DFT results

crystal & symmetry & system & method & mean Hubbard parameter U from linear-response calculations [eV] & metal–ligand Hubbard ⟨V⟩ (LR) [eV] & fraction of d character at the top of the valence band in PBEsol+U+V [%] \\
\hline
Ba2NbVO6 & I4/mmm & element: V & PBEsol+U+V & 6.22 & 1.35 & 30 \\